Calculations on K3Tl2O4 (C2/c) with DFT (r2SCAN) yield a resistivity–mean free path product along the worst axis of 335 ×10⁻¹⁶ Ω m². Calculations on cubic Cu<sub>6</sub>GeNiS<sub>8</sub> (F-43m) with r2SCAN + SOC yield an orbital moment of Cu for a-axis magnetisation of 0.003 μB and an orbital moment of Ni for a-axis magnetisation of 0.061 μB. Calculations on monoclinic Fr<sub>2</sub>Se<sub>8</sub>U<sub>3</sub> (C2/m) with r2SCAN+rVV10 yield a ΔH<sub>f</sub> of -1.41 eV atom⁻¹. Calculations on orthorhombic BrLaTe (Pnma) with r2SCAN+rVV10 yield a ΔH<sub>f</sub> of -2.08 eV atom⁻¹.